First-principles data

crystal	symmetry	case	theory	remark	result
rhombohedral TiBaO₃	-	As_{O}	r2SCAN with HSE06 band edges	this method missed its lab check on levels	zero phonon line (hole capture at charge -1) 2.72 eV; relaxation energy (hole capture at charge -1) 0.65 eV; mean phonon energy (hole capture at charge -1) 63 meV; lower bound on the Huang Rhys factor (hole capture at charge -1) 10.3; classical barrier to nonradiative capture (hole capture at charge -1) 1.66 eV; emission width at 300 K (hole capture at charge -1) 0.52 eV
a-Si₃N₄ with 4.3 NH₂ sites and 4.3 NH sites per nm² of surface	-	surface Si atom (bonded to 3 N, and to C of the adsorbate; 2.4 Å below the adsorbate-free surface's top heavy atom) beside reacted CO (inserted into a surface Si-N bond), at a coverage of 0.86/nm²	HSE06 ΔSCF on r2SCAN+rVV10 geometries	its lab check passed, but had no case like this; one small patch, and a learned potential made the glass; the surface is metastable, as it has a lower form; other products may be lower	core-level Si 2p3/2 binding energy (from the vacuum level of the adsorbate-free surface, calibrated to one measured line) 104.81 eV; core-level Si 2p3/2 binding-energy shift (relative to the substrate's own line) -0.46 eV
OH-terminated amorphous HfO₂ (6.7 OH nm⁻²)	-	reaction O-[C6H11]* + HfCp(NMe2)3 → O-Hf(C5H5)(NMe2)2* + [C6H11]NMe2 (HfCp(NMe2)3 = (cyclopentadienyl)tris(dimethylamido)hafnium) at a full inhibitor layer of 3-hexyne (bound by hexyne + H* → C6H11*; 2.5 per nm²), lateral cell area 1.19 nm², under 10 Pa of gas	transition-state theory on optB88-vdW//r2SCAN+rVV10	not checked against measurements; a higher saddle may lie on the way; an unconfirmed saddle; one patch of a glass that a learned potential made; the separated products may be too high; with estimated vibrations	log10 of the net rate per site in s⁻¹, ignoring competing reactions (150 °C) -24.6; log10 of the net rate per site in s⁻¹, ignoring competing reactions (250 °C) -21.3; log10 of the net rate per site in s⁻¹, ignoring competing reactions (350 °C) -19.0
alpha-quartz SiO₂	P3₂21, #154	Ge_{Si}–C_{Si} pair, charge -1, spin 1/2, about C1 symmetry, nucleus: O with 1 C at 1.32 Å and 1 Ge at 2.00 Å, 2.0 Å from the atom with the most spin	r2SCAN on HSE06 geometries	this charge is never the stable one; in a test radical the isotropic part was over 25% off the all-electron value	isotropic ¹⁷O hyperfine coupling a -145 MHz; axial ¹⁷O hyperfine coupling b (A∥ = a + 2b) -33.3 MHz
gas-phase ion-pair formation e⁻ + Zn(dmae)2 → Zn(dmae)⁻ (rearranged) + dmae⁺ (rearranged) + e⁻	-	dmae: 2-dimethylaminoethoxo	ωB97M-V//ωB97X-D3(BJ)	not checked against measurements	thermochemical threshold energy at 0 K 7.84 eV
monoclinic Ga₂O₃	-	As_{Ga}, most stable geometry for each charge state	hybrid DFT (HSE06)	not checked against measurements	lowest principal value of the elastic dipole (positive if it expands the crystal) (charge +2, Fermi level at the valence band top) -0.3 eV; middle principal value of the elastic dipole (positive if it expands the crystal) (charge +2, Fermi level at the valence band top) 1.2 eV; highest principal value of the elastic dipole (positive if it expands the crystal) (charge +2, Fermi level at the valence band top) 3.2 eV
aqueous cleavage of the P-O bond of PO(OH)2-OSi(OH)3 (a cluster model of phosphosilicate glass) by HF with H3O⁺	-	3 more waters included explicitly, 1 mol dm⁻³ etchant with its components already associated, proceeds associatively	ωB97M-V/C-PCM//B3LYP-D4	this method missed its lab check	Gibbs energy barrier at 25 °C (largest rise from the reactants or any minimum reached first) 99.7 kJ/mol; log10 of the Eyring rate per bond in s⁻¹ (25 °C, 1 mol/L of preassociated etchant) -4.7
pristine W(110)	-	ordered monolayer of the phosphonic acid C11H25O4P (R-PO(OH)2 → RPO3H* + ½ H2, R = 11-hydroxyundecyl), 4.04 × 10¹⁴ molecules/cm², 2 per cell	BEEF-vdW on rev-vdW-DF2 geometries	this kind of calculation missed its lab check; such changes were mostly too negative	change in work function on coating -2.95 eV
H₃PO₄-facilitated water attack on cluster-modeled SiO₂ (Si(OSiH₃)₂(OH)-OSiH₃) with Si-O bond rupture in an aqueous medium	-	3 added explicit waters, c(etchant) = 1 mol/L, along the associative path	ωB97M-V/SMD//B3LYP-D4	this method missed its lab check	Gibbs energy barrier at 25 °C (largest rise from the reactants or any minimum reached first) 71.8 kJ/mol; log10 of the Eyring rate per bond in s⁻¹ (25 °C, 1 mol/L of etchant) 0.2; log10 of the second-order Eyring rate constant per bond in L mol⁻¹ s⁻¹ (25 °C, dilute limit) 0.2
AlN(0001) slab in which three of every four top aluminum atoms carry NH₂ and the fourth carries NH₃	-	reaction N-H* + Si(nPr)(OMe)3 → N-Si(nPr)(OMe)2* + MeOH (Si(nPr)(OMe)3 = trimethoxy(propyl)silane), supercell area of 1.00 nm²	HSE06-D3(BJ)//r2SCAN+rVV10	not checked against measurements; the polar slab has an unscreened field	reaction energy (from the separated reactants to the adsorbed products) 0.23 eV; reaction energy (from the separated reactants to the separated products) 0.60 eV; reaction energy (from the separated reactants to the separated products, with the surface annealed) 0.37 eV; desorption energy of the gaseous product 0.37 eV
glassy In₂O₃	-	In atom (bonded to 5 O at 2.06 to 2.32 Å), non-defective cell, melt-quench realization 3	r2SCAN with semicore states	such values missed their lab check, which had only other elements; a learned potential made the glass	quadrupole coupling C_Q of ¹¹⁵In -191 MHz
FeB-type TiB	-	-	RPBE	not checked against measurements	Fermi surface area summed over both spins 28.8 Å⁻²; mean Fermi velocity 3.90 ×10⁵ m/s; density of states at the Fermi level 0.508 states/(eV atom)